Computed values

Formula  Space group  System  Functional  Remark  Result
Cs2HgF4  I4/mmm  under biaxial strain of -3% in the (001) plane  LDA  -  calculated energy band gap 1.4 eV
Na4RuIrO6  C2  6 GPa  r²SCAN+rVV10  -  magnetization M 0.2 μB/atom
MgZn4O5  R-3m  -  r2SCAN  -  length of lattice vector a 3.014 angstrom; lattice parameter c 36.88 angstrom; ρ 6.279 g/cc; average nearest-neighbor distance 2.125 angstrom; shortest center-to-vertex distance in the Zn coordination polyhedron 2.135 angstrom; longest Zn–neighbour distance in the first coordination sphere 2.145 angstrom
NbZrTiO6  P3m1  -  r2SCAN  -  D(E) averaged from about 0.2 eV below to about 0.2 eV above EF 0.487 states/eV per atom; spin polarization around the Fermi energy 100 %; highest spin magnetic moment among all atomic sites 0.514 Bohr magnetons
InS  C2/m  under biaxial strain of +3% in the (010) plane  PBE+D3(BJ)  -  E_strain 11.73 meV per atom; mean in-plane stress σ∥ (positive = tensile) 2.702 GPa
Ba2LaSbO6  R-3  -  PBE  -  E_form -2.6 eV atom⁻¹
SrSnO2S  P4/mmm  3 GPa  PBEsol  doubtful  D(E) averaged from about 0.2 eV below to about 0.2 eV above EF 0.043 states/eV per atom
TaWMo2Si8  Cmm2  6 GPa  SevenNet-l3i5 (machine-learned potential)  -  atomic volume 14 Å^3/atom
GdAu9Si2  I41/amd  -  PBE+U  -  atomic volume 19 Å^3/atom
Ta2O5  Pmmn  under biaxial strain of +2.25% in the (001) plane  LDA  doubtful: it includes the strain energy of another functional's geometry  E_strain 31.86 meV per atom
cubic NaTaO3  Pm-3m  under biaxial strain of +1% in the (001) plane  LDA  doubtful  softest optical mode frequency at q = 0 (negative if unstable) -103.1 cm-1
Fe3PtNi  P4mm  -  PBEsol  doubtful  magnetization M 1.8 μB/atom
KCu2NbSe4  Ama2  (001)-plane biaxial strain: -2.4%, cell clamped out of plane  r2SCAN  doubtful  direction-averaged hole mass mh (harmonic mean) 1.016 m_e
In2Si2O7  C2/m  +1.2% uniaxial strain along [100]  PBEsol  -  calculated minimum direct band gap 2.831 eV
Pb2ZrTiO6  P4/mmm  -  PBE  doubtful  CBM effective mass 0.77 m_e
LaIn2N3  P-3m1  -  PBE  doubtful: the gap is so narrow that the bands may be inverted  direction-averaged hole mass mh (harmonic mean) 0.657 m_e
MgCd3Zn3O7  Cm  uniaxial strain ε = -1.6% along [001]  MACE-MPA-0 (machine-learned potential)  -  atomic volume 14 Å^3/atom
HfSi2O6  C222  2 GPa  LDA  doubtful  direction-averaged hole mass mh (harmonic mean) 1.868 m_e
Li3LaPAs  P3m1  -  LDA  -  direction-averaged hole mass mh (harmonic mean) 0.458 m_e
MgZn2O3  P3m1  under biaxial strain of +0.75% in the (0001) plane  rigid-ion Morse (force field)  -  softest optical mode frequency at q = 0 (negative if unstable) 84.10 cm-1
InGaN2  P3m1  under biaxial strain of -1.2% in the (0001) plane  MACE-MPA-0 (machine-learned potential)  -  atomic volume 14 Å^3/atom
Cd2BiNTe6  P31m  -  MACE-MPA-0 (machine-learned potential)  -  E_form 0.1 eV atom⁻¹
Zn2GeSiN4  P21  -3% biaxial strain in the (001) plane  PBEsol  -  atomic volume 10 Å^3/atom
NbCrN2  Pmm2  +2.4% strain along the [001] axis, no transverse cell relaxation  r2SCAN  -  calculated energy band gap 0.0 eV